According to ωB97X-D3(BJ), the oxidative addition RhH(CO)3(g) + H2(g) → RhH3(CO)3(g) has a net charge on the Rh atom in reactant 1 by Hirshfeld partitioning of 0.07 e, a length of the H-H bond of the second reactant that undergoes reaction of 0.76 Å and a MBO of the reacting H–H bond in reactant 2 of 1.00.

At the ωB97M-V//r2SCAN+rVV10 level, the reaction O-H* + Hf(MeCp)2Me(OMe) → O-Hf(MeCp)2(OMe)* + CH4 (Hf(MeCp)2Me(OMe) = methoxo(methyl)bis(methylcyclopentadienyl)hafnium) on amorphous Ta2O5 with 4.7 OH per 100 Å² of surface (surface cell area 1.27 nm²) (remark: r2SCAN+rVV10 missed its lab check on barriers; one patch of a glass that a learned potential made; the adsorbed molecule has a nearly broken bond; the slab has a lower form) shows an activation barrier from the adsorbed state of 0.73 eV.

According to rev-vdW-DF2, fluorite-type NbH2 in No. 225 has an ω_max (no LO–TO splitting) of 1392 cm-1, a zero-point vibrational energy (ZPVE) of 0.163 eV per atom and a lattice vibrational entropy at T = 298 K per mol of formula units of 35.0 J/(mol K).

At the transition-state theory on ωB97M-V//r2SCAN+rVV10 level, tricarbonyl(trimethylenemethane)ruthenium adsorbed on α-cristobalite SiO2(101) with 4.9 Cl per nm² (1.63 nm² cell) (remark: not checked against measurements) shows a log10[k_des,mol (s⁻¹)] at 150 °C of 12.1.

According to DFT-LDA, a 3-layer stack of MoSi2N4 in AbBcBbA CaAbAaC AbBcBbA stacking (stacking order: bottom → top, anions: uppercase) (remark: not checked against measurements) has an interlayer distance between the facing atomic planes of layers 1 and 2 from the bottom of 2.996 Å and an interlayer distance between the facing atomic planes of layers 2 and 3 from the bottom of 2.996 Å.

At the HSE06 hybrid DFT level, AlB2-type ZrB2 in No. 191 (r2SCAN-optimized geometry) shows an average Fermi velocity of 10.7 ×10⁵ m/s.

At the r2SCAN+rVV10 level, the band of the antisymmetric Ru-S stretch of S bonded to C and three Ru (one mode per cell) at the reacting site after the step EtSH → SEt* + H* (EtSH dissociates at a bond to H) on bare Ru(0001) surface (1.0 nm² surface cell) (remark: the product may have lower forms) shows a ⟨d⟩ of the stretching bonds of 2.292 Å, a k∥ (Cartesian, interatomic, along the bond) of 7.9 eV/Å² and a weight of the assigned motion in the band of 71 %.

At the LAK on r2SCAN geometries level, a Ga atom (bonded to 4 O; 3.79 Å from the defect) at interstitial H (charge -1; as a hydroxyl; nearest metals Ga at 2.6 Å, In at 2.9 Å, In at 3.0 Å, Ga at 3.8 Å and Zn at 3.8 Å) in low-density a-InGaZnO4 model with ρ = 4.75 g·cm⁻³ (remark: such values missed their lab check; a learned potential made the glass; metals trap two of the electrons, and in HSE06 such forms are almost never as stable as charge +1) shows a ⁷¹Ga quadrupolar coupling constant C_Q of 20.6 MHz.

According to rev-vdW-DF2, the reaction Sc(Me-amd)Cp2* → Sc(cyclo[CCHCHCHCH])(Me-amd)(Cp)* + H* on Al/Sc-terminated Al3Sc(111) (Me-amd: N,N'-dimethylacetamidinate) (remark: a lower path, on which other bonds change too, may exist) has a stretched C-H bond length in the TS geometry (bond breaking) of 1.65 Å, a modulus of the imaginary harmonic frequency of the transition structure on a rigid slab of 760 cm-1, a net adsorbate charge at the transition state from Bader analysis of -1.03 e and a zero-point vibrational energy correction to the forward reaction barrier of -0.25 eV.

According to r2SCAN-D4//ωB97X-D3(BJ), the gas-phase protolysis Ir(acac)(CO)2 + HI → IrI(CO)2 + Hacac (Hacac: acetylacetone (enol), acac: acetylacetonate) (remark: the same calculation in ωB97M-V missed its lab check on activation energies; the saddle lies below the separated products) has an activation enthalpy at 298 K relative to the separated reactants on the singlet surface of 48.2 kJ mol⁻¹.

At the ωB97M-V//ωB97X-D3(BJ) level, gaseous Ir(CO) (name: carbonyliridium) shows an Ir 6s contribution to the orbital from which the electron is removed in vertical ionisation of 50 %, an Ir 5d contribution to the orbital from which the electron is removed in vertical ionisation of 46 % and a root-mean-square (RMS) radius of the orbital from which the electron is removed in vertical ionization of 1.5 Å.

At the PBEsol ΔSCF on r2SCAN+rVV10 geometries level, a surface F atom (bonded to 2 Hf; 0.9 Å below the surface's top heavy atom; one of 9 alike) of fluorinated monoclinic HfO2(-111), with 18.3 F per nm² (remark: its lab check passed, but had no case like this; the surface is metastable, as it has a lower form) shows a F 1s core ionization energy (vacuum-level reference, calibrated using one measured peak) of 692.08 eV.

At the HSE06 on r2SCAN geometries level, a Ga atom (bonded to 6 O; 3.94 Å from the defect) at interstitial H (charge -1; as H on metal; nearest metals Ga at 1.7 Å, Ga at 1.8 Å, Ga at 2.6 Å, Ga at 3.2 Å and Ga at 3.4 Å) in non-crystalline Ga2O3 (remark: such values missed their lab check; a learned potential made the glass; usually not the lowest form at this charge) shows a ⁷¹Ga quadrupolar coupling constant C_Q of 11.8 MHz.

According to CCSD(T)//ωB97X-D3(BJ), the gas-phase dissociative ionization e⁻ + tBuCl → tBu + Cl⁺ + 2 e⁻ (parent molecule: tert-butyl chloride) has a 0 K thermochemical limit for the reaction of 16.51 eV.

According to r2SCAN+rVV10, a vacuum-separated ZrO2 (010) slab containing 6 cation layers and constructed from the monoclinic structure (space group P21/c) (1-by-2 cell, both faces clean) (remark: not checked against measurements) has a surface energy γ (mean of both faces) of 1.60 J/m2, an excess energy over the monoclinic bulk crystal (space group P21/c) of 446.5 meV per cation and a magnitude of the vacuum-level step across the film of 0.00 eV.

At the RPBE//rev-vdW-DF2 level, Ta–I bond cleavage in adsorbed TaI, leaving Ta* and I*, on TaSi2(10-12) with Si termination (remark: this method puts whole depositions too far uphill; the surface itself rearranges) shows a reaction energy at infinite separation of the adsorbed species of 1.36 eV.

According to HSE06-D3//r2SCAN+rVV10, C2H6 adsorbed on Cl-terminated Si(100)-(2×1) with one Cl per dimer atom (molecular adsorption, coverage 0.85 nm⁻²) (remark: not checked against measurements) has an adsorbate binding energy Eb (more negative = stronger binding) of -0.18 eV.

At the optB88-vdW//rev-vdW-DF2 level, the decomposition of chemisorbed or physisorbed CH3NH2 to surface-bound CH2NH2 and H on Al/Rh-terminated RhAl(110) (remark: not checked against measurements) shows a reaction energy at infinite separation of the adsorbed species of 0.27 eV.

According to a mean-field microkinetic model on optB88-vdW//rev-vdW-DF2 (worse than guessing on published processes), thermal ALD-Ir on Ir(111) (precursor: Ir(MeCp)(chd), reactant: H2O2) (doses: 10 Pa for 2 s then 100 Pa for 10 s, with 5 s purges, chd: 1,3-cyclohexadiene) (remark: this model missed its lab check; the model has no sink for the precursor's carbon, so any that stays limits growth; self-limited growth) has a net per-cycle Ir growth at 200 °C of 2.3 atoms/nm² and a net per-cycle Ir growth at 300 °C of 2.8 atoms/nm².

At the a mean-field microkinetic model on RPBE//rev-vdW-DF2 (worse than guessing on published processes) level, thermal ALD of Mo on Mo(321) from MoCl5, then CH3OH (doses: 10 Pa for 2 s then 100 Pa for 10 s, with 5 s purges) (remark: this model missed its lab check; every site acts as a step edge in the model; no growth of Mo, with solid MoCl2 favoured; that may be false, as this functional puts deposition too far uphill) shows a net per-cycle Mo growth at 100 °C of 0.00 atoms/nm² and a net per-cycle Mo growth at 200 °C of 0.00 atoms/nm².

According to r2SCAN+rVV10, Cu_5 cluster on monolayer MoTe2 (best structure from the search, no reaction with the substrate) (remark: this method missed its lab check; the program warned about an electronic state) has a −E_form per atom of the adsorbed cluster, relative to isolated adatoms (positive = stable) of 0.73 eV, an energy to remove one atom from the cluster as an isolated adatom of 1.19 eV, an E/atom above the bulk metal of 1.65 eV, a cohesive energy per atom of the adsorbed cluster, including its bonding to the surface, vs. free atoms (positive = bound) of 2.48 eV and a fragmentation energy into adsorbed clusters of 3 and 2 atoms of 1.66 eV.

According to rev-vdW-DF2, Co(Me-amd)2 adsorbed on Si-terminated CoSi2(111) (Me-amd: N,N'-dimethylacetamidinate) has a ΔZPE of adsorption of 0.14 eV, a q_ads (Bader) of -1.09 e, a work function change upon adsorption at one adsorbate per 1.49 nm² of -1.63 eV and an ω_max of the adsorbate (harmonic) of 3067 cm-1.

According to r2SCAN-D4//PBE0-D3(BJ), the gas-phase reaction Be(OiPr)2 → Be(OiPr) + OiPr (remark: not checked against measurements) has a reaction enthalpy for bond cleavage at 298 K of 485.0 kJ mol⁻¹.

According to DD-PBE0 on r2SCAN geometries, an interstitial Ru atom in amorphous hydrogenated silicon carbonitride, a-SiCN:H, containing 39 at.% H (charge state -1, EF at midgap, averaged over the lowest-energy site of each cell) (remark: not checked against measurements; the glass is a bond-switching model) has a solution energy with a gas-phase Ru atom as reference of -2.33 eV.